formula & symmetry & system & theory & remark & result \\
\hline
TiCrSe2 & P-3m1 & - & LDA & doubtful: it includes the strain energy of another functional's geometry & E$_f$ -0.66 eV/atom \\
Ag & R-3m & (0001) surface, 21.8 Å film & PBEsol & - & D(E) averaged from about 0.2 eV below to about 0.2 eV above E$_F$ 0.307 states/eV per atom \\
ordered Si$_{0.5}$Ge$_{0.25}$Sn$_{0.25}$ & P3m1 & gallium at the silicon position (Ga$_{\mathrm{Si}}$) (next to 3 Si and 1 Sn), doped with 25% gallium & PBEsol & - & D(E) averaged from about 0.4 eV below to about 0.4 eV above E$_F$ 0.226 states/eV per atom \\
θ-aluminium oxide & - & - & SevenNet-0 (machine-learned potential) & - & highest Γ-point phonon frequency of the simulation cell 793.6 cm⁻¹ \\